Simulation summary

According to LDA, In2NAs in P3m1, No. 156 has a density of states within about 0.4 eV of the Fermi level of 0.198 states/eV per atom. At the r²SCAN+rVV10 level, a Cl-for-S substitution (Cl(S)) (site 4 of 4) in SnTi2ZrS8 in C2/m, No. 12 (12.5% Cl) shows a density of states within about 0.4 eV of the Fermi level of 0.275 states/eV per atom. At the PBE level, Al4CoPt in I422, No. 97 shows a density of states within about 0.4 eV of the Fermi level of 0.526 states/eV per atom. At the WC level, a Re-for-Nb substitution (Re(Nb)) (site 2 of 3) in Nb3W in Pmmm, No. 47 (under -0.8% of biaxial strain in the (100) plane ({110} on the underlying cubic axes), 1 in 24) shows a density of states within about 0.4 eV of the Fermi level of 0.885 states/eV per atom. According to r²SCAN, a Pb-for-Zr substitution (Pb(Zr)) (3-fold site) in MoZrN2 in P-6, No. 174 (16.7% Pb) has a density of states within about 0.4 eV of the Fermi level of 0.341 states/eV per atom. At the PBE level, a neutral Cu-on-Sb antisite in MgCuSb in I-4m2 (under -1.5% of biaxial strain in the (001) plane, 24-atom cell) shows a density of states within about 0.4 eV of the Fermi level of 0.188 states/eV per atom. At the LAK level, a neutral Al vacancy in D019 YAl3 in P63/mmc (24-atom cell) shows a density of states within about 0.4 eV of the Fermi level of 0.367 states/eV per atom. At the PBE level, ordered In0.5Ga0.5Te in R-3m, No. 166 shows a density of states within about 0.4 eV of the Fermi level of 0.434 states/eV per atom. At the PW91 level, a C-for-N substitution (C(N)) (next to 6 In) in In3YN4 in Pm-3m, No. 221 (6.25% C) shows a density of states within about 0.4 eV of the Fermi level of 0.182 states/eV per atom. At the PBEsol level, a B-for-C substitution (B(C)) (site 2 of 6) in ordered HfTa1.5Nb0.5C3 in Pm, No. 6 (1 in 12) shows a density of states within about 0.4 eV of the Fermi level of 0.280 states/eV per atom. At the r²SCAN level, an In-for-Ag substitution (In(Ag)) in Al3Ag in C2/m, No. 12 (1 in 9) (remark: doubtful) shows a density of states within about 0.4 eV of the Fermi level of 0.313 states/eV per atom. According to optB88-vdW, a neutral Nb-on-W antisite in NbWSi4 in Cmmm (36-atom cell) has a density of states within about 0.4 eV of the Fermi level of 0.273 states/eV per atom. According to LDA, WNbS3Se in P3m1, No. 156 has a density of states within about 0.4 eV of the Fermi level of 0.382 states/eV per atom. At the LDA level, MoNbS4 in C2/m, No. 12 (remark: doubtful) shows a density of states within about 0.4 eV of the Fermi level of 0.451 states/eV per atom. According to PBE+D3(BJ), a W-for-Ti substitution (W(Ti)) (next to 6 Se) in ordered TiS0.5Se1.5 in P3m1, No. 156 (1 in 8) has a density of states within about 0.4 eV of the Fermi level of 0.517 states/eV per atom. At the PBE level, a W-for-Mo substitution (W(Mo)) in MoGeSi in I4mm, No. 107 (11.1% W) shows a density of states within about 0.4 eV of the Fermi level of 0.195 states/eV per atom. At the PBEsol level, a C-for-B substitution (C(B)) in hexagonal RhB (1 in 16) shows a density of states within about 0.4 eV of the Fermi level of 0.155 states/eV per atom. According to LDA, ordered Sn0.125Ge0.875 in R3m, No. 160 has a density of states within about 0.4 eV of the Fermi level of 0.065 states/eV per atom. According to PBE, PdPtGe2 (100) in Pmn2_1, No. 31 (5.5 Å film) has a density of states within about 0.4 eV of the Fermi level of 0.485 states/eV per atom. At the r²SCAN level, SrCuP in P63/mmc shows a density of states within about 0.4 eV of the Fermi level of 0.100 states/eV per atom. According to optB88-vdW, a sheet of PtSnNbSe6 has a density of states within about 0.4 eV of the Fermi level of 0.404 states/eV per atom. According to LDA, a P-for-S substitution (P(S)) in NbSSe in R3m, No. 160 (25% P) has a density of states within about 0.4 eV of the Fermi level of 0.571 states/eV per atom. According to r²SCAN, a neutral Mo-site vacancy (V(Mo)) in Ru3Mo in P6_3/mmc, No. 194 (24-atom cell) has a density of states within about 0.4 eV of the Fermi level of 0.973 states/eV per atom. At the PBEsol level, an In-for-Pt substitution (In(Pt)) (next to 2 S and 4 Se) in ordered PtS0.5Se1.5 in Pm, No. 6 (25% In) shows a density of states within about 0.4 eV of the Fermi level of 0.269 states/eV per atom. At the PBEsol level, a Pd-for-Co substitution (Pd(Co)) in CoMnGe2 in P6/mmm, No. 191 (1 in 9) shows a density of states within about 0.4 eV of the Fermi level of 0.628 states/eV per atom, a spin polarisation near the Fermi level of 12.70 %, a net spin moment of the cell of 15.35 μB and a largest spin moment on one atom of 1.848 μB. At the r²SCAN level, a Bi-for-Se substitution (Bi(Se)) (next to 2 Ti and 1 Zr) in ordered Zr0.5Ti0.5Se2 in P2/m, No. 10 (under -1.5% of biaxial strain in the (100) plane, 25% Bi) shows a density of states within about 0.4 eV of the Fermi level of 0.489 states/eV per atom. At the PBEsol level, a Nb-for-Zr substitution (Nb(Zr)) in ordered Hf0.6Zr0.4N in C2/m, No. 12 (1 in 6) shows a density of states within about 0.4 eV of the Fermi level of 0.325 states/eV per atom. At the PBE level, a neutral C-site vacancy (V(C)) (site 3 of 4) in ordered Ge0.5Si2Sn0.5C2 in P3m1, No. 156 (30-atom cell) shows a density of states within about 0.4 eV of the Fermi level of 0.171 states/eV per atom. At the PW91 level, an Al-for-Sn substitution (Al(Sn)) (site 2 of 3) in Sn6Nb6Y in P6/mmm, No. 191 (16.7% Al) shows a density of states within about 0.4 eV of the Fermi level of 0.509 states/eV per atom. At the PBE level, a neutral Al-on-Ga antisite in GaAlNAs in P3m1 (36-atom cell) shows a density of states within about 0.4 eV of the Fermi level of 0.105 states/eV per atom. At the PBE+D3(BJ) level, a neutral S vacancy (next to 3 Ta) in TaWS4 in P-6m2 (24-atom cell) shows a density of states within about 0.4 eV of the Fermi level of 0.252 states/eV per atom. At the PBE level, ZrTa2Si6 in C222 shows a density of states within about 0.4 eV of the Fermi level of 0.251 states/eV per atom.